Calculated properties

Formula	Symmetry	System	Functional	Remark	Result
ThB2O5	C2/c	at 300 K	DFT-r2SCAN	-	lattice thermal conductivity (a) 3.4 W/(m K); lattice thermal conductivity (b) 2.5 W/(m K); lattice thermal conductivity (c) 2.3 W/(m K)
CdI2-type SiS2	P-3m1	-	r²SCAN+rVV10	-	rms displacement along one axis at 0 K (Si) 0.048 Å; rms displacement along one axis at 0 K (S) 0.047 Å
TiSi₂ (001) [Fddd]/trigonal SrMg₂Bi₂ (0001) contact	-	-	r²SCAN+rVV10 with HSE06 band edges	this method failed a lab check: a barrier's change between two metals on one substrate	hole barrier 0.03 eV
trigonal BaMg₂Bi₂ (0001) on triclinic Mg₂V₂O₇ (001)	-	-	r²SCAN+rVV10	-	interface dipole -0.40 eV
Cs₂UO₂Cl₄	C2/m, no. 12	T = 300 K	r²SCAN+rVV10	-	frequency below which heat is carried (90%) 253 cm-1
intermetallic La₅Ir₂Au₂	Cmce, no. 64	Mössbauer signal from 193Ir nuclei	DFT-r2SCAN	-	quadrupole splitting (Ir) -2.26 mm/s; field gradient Vzz (Ir) -13.9 ×10²¹ V/m²; field gradient's asymmetry (Ir) 0.56
BiSb2Te4	R-3m	-	r²SCAN+rVV10	-	width of hyperbolic range 0.03 eV
a-GaTe (atomic ratio Ga:Te = 12:88)	-	-	r²SCAN+rVV10	-	formation energy -0.004 eV/atom